DFT results

DFT-LDA run on Al1 As1 Ga2 Sb4 (P-4m2, No. 115) (remark: without LO-TO splitting) finished: highest zone-center phonon frequency = 325 cm⁻¹